Calculated properties

N,N'-diisopropylformamidine adsorbed on bare Cu(111) (coverage 0.67 × 10¹⁴ cm⁻², molecular state) was studied in r2SCAN+rVV10, where its shortest bond from adsorbate N to surface Cu equals 2.01 Å, its largest change in C-N bond length on adsorption equals 0.034 Å and its largest change in N-H bond length on adsorption equals 0.019 Å.